First-principles data

According to PBEsol ΔSCF on r2SCAN geometries, a Zr–Ba defect pair (Zr_Hf–Ba_Hf) in monoclinic HfO2 (charge -2, atom: Ba with 7 O at 2.36 to 2.61 Å, part of the defect) (remark: such values missed their lab check, which had only other elements) has a Ba 3d core-level binding energy shift relative to substitutional Ba on the Hf site in charge state -2 of 0.04 eV.